## gas-phase reaction InF3 + H2S → InF2(SH) + HF
ωB97M-V//PBE0-D3(BJ) results
remark: not checked against measurements; the saddle lies below the separated products; the reactants first form a complex; the barrier from the reactants' complex may be much higher
enthalpy of activation, ΔH‡, at T = 298 K for a single step, with separated reactants as the zero of enthalpy: -53.8 kJ/mol
single-step activation free energy from separated reactants at 298 K and 1 bar: -12 kJ/mol
single-step activation free energy from separated reactants at 500 K and 1 bar: 18 kJ/mol
single-step activation free energy from separated reactants at 700 K and 1 bar: 47 kJ/mol

## SiO2(101) (α-cristobalite, single SiOH: 4.9 nm⁻²), C atom (in a molecule with no bond to the surface; bonded to 3 F and C) of intact adsorbed CF3COOH, coverage 0.61 per nm²
r²SCAN ΔSCF on r²SCAN+rVV10 geometries results
remark: not checked against measurements
C 1s XPS chemical shift referenced to the C atom bonded to C and 3 F in the free CF3COOH molecule: -0.50 eV
initial-state contribution to the C 1s core-level shift relative to C bonded to 3 F and C in gas-phase CF3COOH: 0.24 eV
final-state contribution to the C 1s core-level shift relative to C bonded to 3 F and C in gas-phase CF3COOH: -0.74 eV

## single Cu adatom on Cu(100) with 25% of the surface-layer atoms replaced by Ag
r²SCAN+rVV10 results
remark: the added element's arrangement is assumed
shortest adatom–Cu bond length at the global-minimum site: 2.34 Å
elevation above the unadsorbed surface's outermost atom at the energetically lowest site: 1.36 Å
Bader charge at the most stable site: 0.00 e
adatom local spin magnetic moment, magnitude, by Hirshfeld analysis at the energetically most favourable site: 0.00 μ_B

## low-density a-InGaZnO4 model with ρ = 5.53 g·cm⁻³, O atom (bonded to 3 In and 1 Ga; 3.03 Å from the defect) at an O vacancy (charge 0; the missing O was bonded to 4 In; nearest metals In at 2.0 Å, In at 2.1 Å, In at 2.5 Å, In at 2.5 Å and Ga at 3.5 Å)
HSE06 on r²SCAN geometries results
remark: such values missed their lab check; a learned potential made the glass
¹⁷O C_Q: -2.72 MHz

## reaction Ti(CH3)2Cp2* → Ti(CH3)Cp2* + CH3* on Si-terminated C54-TiSi2(111)
harmonic transition-state theory on RPBE//rev-vdW-DF2 results
remark: the barrier may be too low, as DFT didn't follow the whole path; the reactant is unbound in this method, so this means little
log10 of the forward rate constant in s⁻¹ at 200 °C: 11.0
log10 of the forward rate constant in s⁻¹ at 300 °C: 11.2
log10 of the forward rate constant in s⁻¹ at 400 °C: 11.4

## atomic Br adsorbate on the Mo3Si(110) surface with Si termination
detailed balance with unit sticking on rev-vdW-DF2 results
remark: this method missed its lab check on binding energies
log10 of the thermal desorption rate constant k_des in s⁻¹ at 200 °C: -17.0
log10 of the thermal desorption rate constant k_des in s⁻¹ at 300 °C: -11.6
log10 of the thermal desorption rate constant k_des in s⁻¹ at 400 °C: -7.8

## amorphous In-Ga oxide (In:Ga = 1:5), H atom (neighbours Ga at 1.62 Å (which has 4 O), Ga at 1.89 Å (4 O); nearest O at 2.48 and 2.63 Å) at an O vacancy holding one H (charge -1; as H on metal; the missing O was bonded to 3 Ga; nearest metals Ga at 1.6 Å, In at 1.8 Å, Ga at 2.1 Å, Ga at 3.1 Å and Ga at 3.4 Å)
HSE06 on r²SCAN geometries results
remark: such values missed their lab check, which had only other elements; a learned potential made the glass; metals trap two of the electrons, and in HSE06 such forms are almost never as stable as charge +1
²H quadrupole coupling constant C_Q: 0.093 MHz
asymmetry parameter of the nuclear quadrupole interaction: 0.04

## SiCl4 on bare NiSi(010), Miller indices referred to the Pnma cell with b as the short axis, coverage 0.89 per nm², intact
rev-vdW-DF2 results
remark: may include a relaxation of the slab itself; the thin slab distorts; the surface is metastable, as it has a lower form; at best metastable, as a reacted form is lower in r2SCAN+rVV10
shortest bond from adsorbate Cl to surface Ni: 2.35 Å

## aqueous [Mo(NH2OH)(H2O)5]³⁺, octahedral, quartet, ligand bound by 1 O on N, protonated at amine N; ligand, in any protonation state: hydroxylamine
B3LYP-D4/C-PCM with no outer waters results
highest vibrational wavenumber in the harmonic approximation: 3793 cm^-1

## isolated neutral S–Os diatomic system, lowest electronic state found, relative to the separate atoms
scalar-relativistic LDA results
remark: not checked against measurements
pair interaction energy at an interatomic distance of 0.3 Å: 7114.9 eV
pair interaction energy at an interatomic distance of 0.35 Å: 4762.7 eV
pair interaction energy at an interatomic distance of 0.4 Å: 3297.2 eV
pair interaction energy at an interatomic distance of 0.45 Å: 2326.4 eV
pair interaction energy at an interatomic distance of 0.5 Å: 1671.3 eV
pair interaction energy at an interatomic distance of 0.6 Å: 918.9 eV

## *N2H4 → *NH2NH + *H on NH*-precovered Mo(110), 7.1 NH* nm⁻², 1.12 nm² cell
harmonic transition-state theory on rev-vdW-DF2 results
remark: this method missed its lab check on clean surfaces' barriers; the layer has a lower arrangement that the search missed; the layer rearranges into a higher form than its reference, and a lower one may exist; the search may have missed a lower arrangement of the layer
log10 of the forward rate constant in s⁻¹ at 200 °C: 8.1
log10 of the forward rate constant in s⁻¹ at 300 °C: 9.0
log10 of the forward rate constant in s⁻¹ at 400 °C: 9.6

## cubic RuSi (ruthenium monosilicide) (Pm-3m, cubic), unsupported 1.24-nm-thick nanosheet with (110) faces, made, 6 atomic layers, 300 K, current along [001]
PBEsol + non-self-consistent spin-orbit coupling on rescaled r²SCAN geometries results
remark: not checked against measurements
ballistic electrical conductance per unit width with a rigid -0.2 eV shift of the Fermi level: 12.3 G₀/nm
ballistic electrical conductance per unit width with a rigid -0.1 eV shift of the Fermi level: 12.1 G₀/nm
ballistic electrical conductance per unit width with a rigid +0.1 eV shift of the Fermi level: 11.2 G₀/nm
ballistic electrical conductance per unit width with a rigid +0.2 eV shift of the Fermi level: 10.8 G₀/nm

## 180° domain wall on (110) in polar orthorhombic (Pca21) ZrO2, a twin that exchanges a and b, by the operation (b,-a,-c)
r²SCAN+rVV10 results
remark: not checked against measurements
computed band gap (of a single domain, on the supercell's k-mesh): 4.43 eV
computed band gap (with the walls, on the supercell's k-mesh): 4.33 eV
VBM shift relative to a single domain: 0.03 eV
conduction band edge relative to a single domain's: -0.08 eV

## loss of F⁻ from CF3SF5 on gas-phase electron attachment to leave neutral SF4CF3, parent molecule: trifluoromethylsulfur pentafluoride
PBE0-D3(BJ)//ωB97X-D3(BJ) results
remark: not checked against measurements
Eth (thermochemical, 0 K): 0.92 eV

## Ni-terminated δ-Ni2Si(100) with Ta substituted for one Si atom 0.6 Å below the surface, axes b < a < c
RPBE on rescaled rev-vdW-DF2 geometries results
remark: the same calculation in rev-vdW-DF2 missed its lab check on pure metals; the clean slab may be magnetic
substitution energy of Ta for Si relative to bulk Ta and bulk Si: 1.65 eV

## alpha-trisilicon tetranitride, Al_i defect
DD-RSH-CAM results
remark: a lower state may be missing; the guest may have taken a host atom's site; this method missed its lab check on levels
zero-phonon line (ZPL) for hole capture at q = 0: 4.03 eV
lattice relaxation energy for hole capture by the 0 charge state: 0.90 eV
PL band maximum ħω_max for radiative capture of a VBM hole in charge state 0: 3.13 eV
emission bandwidth at 300 K for hole capture by a center of charge 0: 0.65 eV